* BiSbF6 [Amm2]: DFT (LDA) (remark: doubtful: it includes the strain energy of another functional's geometry) BiF$_{3}$–SbF$_{3}$ mixing energy (Cmcm endmembers as reference) 0.579 meV atom⁻¹